rhombohedral MgAg3Ga3 (space group R-3m), (10-11) facet, 12.6 Å thick film
functional: hybrid DFT (HSE06)
remark: doubtful
D(E) averaged from about 0.2 eV below to about 0.2 eV above EF: 0.234 states/eV per atom

hexagonal Ca3IrAl3Si2 (space group P-62m), (10-10) facet, 17.8 Å thick film
functional: r²SCAN+rVV10
D(E) averaged from about 0.2 eV below to about 0.2 eV above EF: 0.585 states/eV per atom

monoclinic PtNb2S6 (space group C2/m), 2D form, 2 monolayers
functional: rev-vdW-DF2
D(E) averaged from about 0.2 eV below to about 0.2 eV above EF: 0.156 states/eV per atom

rhombohedral Rh2Cu2Zn3 (space group R-3m)
functional: hybrid DFT (HSE06)
D(E) averaged from about 0.2 eV below to about 0.2 eV above EF: 0.317 states/eV per atom

hexagonal Ca2PdAl3 (space group P63/mmc), (10-10) facet, 14.5 Å thick film
functional: DFT (r2SCAN)
remark: doubtful
D(E) averaged from about 0.2 eV below to about 0.2 eV above EF: 0.366 states/eV per atom

Hf4VC5, (001)-oriented film, t_film ≈ 11 Å, surface ∥ parent {100}_cubic, outermost C → Ge
functional: hybrid DFT (HSE06)
D(E) averaged from about 0.2 eV below to about 0.2 eV above EF: 0.414 states/eV per atom

rhombohedral BaPdZn2 (space group R3m), (11-20) facet, 8.8 Å thick film
functional: DFT (r2SCAN)
D(E) averaged from about 0.2 eV below to about 0.2 eV above EF: 0.588 states/eV per atom

orthorhombic Fe3Ni2 (space group Pmna), (001) facet, 11.3 Å thick film
functional: hybrid DFT (HSE06)
D(E) averaged from about 0.2 eV below to about 0.2 eV above EF: 0.404 states/eV per atom
electron spin polarization in an energy window around EF: -50.05 %
highest spin magnetic moment among all atomic sites: 3.171 Bohr magnetons

tetragonal BaLaAu4 (space group I-4m2), (100) facet, 6.3 Å thick film
functional: hybrid DFT (HSE06)
remark: doubtful
D(E) averaged from about 0.2 eV below to about 0.2 eV above EF: 0.454 states/eV per atom

NiHfAs2, (100)-oriented film, about 10 Å thick, orientation given in the ordered crystal's axes, with antimony in place of the outermost arsenic
functional: HSEsol
D(E) averaged from about 0.2 eV below to about 0.2 eV above EF: 0.422 states/eV per atom

tetragonal Hf3Pd5 (space group P4/mmm), (110) facet, 7.2 Å thick film
functional: DFT-PBEsol
remark: doubtful
D(E) averaged from about 0.2 eV below to about 0.2 eV above EF: 0.566 states/eV per atom

tetragonal cobalt distannide (space group I4/mcm), (100) facet, 12.6 Å thick film
functional: hybrid DFT (HSE06)
D(E) averaged from about 0.2 eV below to about 0.2 eV above EF: 0.469 states/eV per atom